Computed values

formula & space group & case & theory & remark & result \\
\hline
α-Al2O3 & R-3c & Ge on Al's site next to N on O's site, in its lowest form at each charge & r²SCAN & the pair may not be bound; not checked against measurements & lowest principal value of the elastic dipole (positive if it expands the crystal) (charge -2, Fermi level at the valence band top) 7.9 eV; middle principal value of the elastic dipole (positive if it expands the crystal) (charge -2, Fermi level at the valence band top) 34.5 eV; highest principal value of the elastic dipole (positive if it expands the crystal) (charge -2, Fermi level at the valence band top) 37.6 eV \\
GaN & - & Mg$_{Ga}$–Mn$_{Ga}$ pair, lowest formation energy configuration for each q & DD-r2SCAN & not checked against measurements & lowest principal value of the elastic dipole (positive if it expands the crystal) (charge 0) -0.6 eV; middle principal value of the elastic dipole (positive if it expands the crystal) (charge 0) 1.9 eV; highest principal value of the elastic dipole (positive if it expands the crystal) (charge 0) 7.9 eV \\
rhombohedral LaAlO3 & R-3c & interstitial As, in the lowest form on its migration path & r²SCAN & rough, as the host's stress is far from linear; depends on the cell's size; a rival form or path lies close; not checked against measurements & lowest principal value of the elastic dipole (positive if it expands the crystal) (charge -1, Fermi level at the valence band top) 34.5 eV; middle principal value of the elastic dipole (positive if it expands the crystal) (charge -1, Fermi level at the valence band top) 39.5 eV; highest principal value of the elastic dipole (positive if it expands the crystal) (charge -1, Fermi level at the valence band top) 53.9 eV \\
monoclinic HfO$_{2}$ & P2$_{1}$/c & Ba$_{Hf}$–Ti$_{Hf}$ pair, lowest formation energy configuration for each q & r²SCAN & not checked against measurements & lowest principal value of the elastic dipole (positive if it expands the crystal) (charge -2, Fermi level at the valence band top) 14.2 eV; middle principal value of the elastic dipole (positive if it expands the crystal) (charge -2, Fermi level at the valence band top) 19.4 eV; highest principal value of the elastic dipole (positive if it expands the crystal) (charge -2, Fermi level at the valence band top) 37.8 eV \\
rutile SnO$_{2}$ & P4$_{2}$/mnm & Ta$_{Sn}$–V$_{Sn}$ pair, in the most stable geometry along its diffusion pathway & HSE & not checked against measurements & lowest principal value of the elastic dipole (positive if it expands the crystal) (charge -3, Fermi level at the valence band top) 5.8 eV; middle principal value of the elastic dipole (positive if it expands the crystal) (charge -3, Fermi level at the valence band top) 10.7 eV; highest principal value of the elastic dipole (positive if it expands the crystal) (charge -3, Fermi level at the valence band top) 11.7 eV \\
ZnO & - & Na$_{Zn}$–Na$_{Zn}$ pair, lowest formation energy configuration for each q & DD-r2SCAN & not checked against measurements & lowest principal value of the elastic dipole (positive if it expands the crystal) (charge -1, Fermi level at the valence band top) 9.2 eV; middle principal value of the elastic dipole (positive if it expands the crystal) (charge -1, Fermi level at the valence band top) 12.1 eV; highest principal value of the elastic dipole (positive if it expands the crystal) (charge -1, Fermi level at the valence band top) 12.5 eV \\
cubic BN & - & Mg$_{B}$–Mg$_{B}$ pair, lowest formation energy configuration for each q & DD-r2SCAN & not checked against measurements & lowest principal value of the elastic dipole (positive if it expands the crystal) (charge 0) 38.7 eV; middle principal value of the elastic dipole (positive if it expands the crystal) (charge 0) 54.4 eV; highest principal value of the elastic dipole (positive if it expands the crystal) (charge 0) 59.1 eV \\
Si & - & N$_{Si}$–Se$_{Si}$ pair, lowest formation energy configuration for each q & DD-r2SCAN & - & lowest principal value of the elastic dipole (positive if it expands the crystal) (charge +1, Fermi level at the valence band top) -18.1 eV; middle principal value of the elastic dipole (positive if it expands the crystal) (charge +1, Fermi level at the valence band top) -18.1 eV; highest principal value of the elastic dipole (positive if it expands the crystal) (charge +1, Fermi level at the valence band top) 5.9 eV \\